DFT results

When the elementary step CH₃C* → CH₃* + C* on the silicon-terminated (011) surface of IrSi (indexed with b < a < c) is calculated with r2SCAN+rVV10//rev-vdW-DF2 (remark: the same calculation in rev-vdW-DF2 missed its lab check), the barrier height from the adsorbed reactant to the transition state is 2.08 eV.

When the reaction of GeCl₄ with Si₂H₆ to form GeCl₃SiH₃ and SiH₃Cl in the gas phase is calculated with ωB97X-D3(BJ), the newly formed Ge–Si bond distance in product 1 is 2.36 Å, the Mayer bond index for the Ge-Si bond formed in the first product is 0.87, the Hirshfeld atomic charge of germanium in product 1 is 0.32 e, the length of the new silicon–chlorine bond in the second reaction product is 2.05 Å, the Mayer bond order (MBO) of the newly formed Si–Cl bond in the second product is 1.13 and the Hirshfeld (stockholder) charge on the second product's Si atom is 0.34 e.

We ran DFT-r2SCAN on diffusion of interstitial N in sapphire (Al₂O₃) (path: the lowest for long-range travel, charge -3) (remark: not checked against measurements) and found that its activation energy for migration under hydrostatic strain, volume change -1.5% is 2.537 eV, its activation energy for migration under hydrostatic strain, volume change +1.5% is 2.451 eV, its migration energy at -2% biaxial strain in the (001) plane is 2.477 eV, its migration energy at +2% biaxial strain in the (001) plane is 2.467 eV, its lowest migration barrier over all orientations with uniaxial stress along [100] giving -1% strain is 2.414 eV and its lowest migration barrier over all orientations with uniaxial stress along [100] giving +1% strain is 2.467 eV.

When the reaction [C4H9S]* + HfCp2Cl2 → Cl* + [C4H9S]Hf(C5H5)2Cl (HfCp2Cl2 = dichlorobis(cyclopentadienyl)hafnium) at a full inhibitor layer of butanethiol (bound by BuSH + OH* → C4H9S* + H2O; 3.3 per nm²), less one molecule per cell, on amorphous HfO₂ with 6.7 OH/nm² (1.19 nm² periodic slab model) is calculated with HSE06-D3(BJ)//r2SCAN+rVV10 (remark: not checked against measurements; from a constrained structure, not a true saddle; one patch of a glass that a learned potential made; the constraint may raise the top; the products lie above the transition state), the apparent activation energy relative to the separated reactants is -0.03 eV.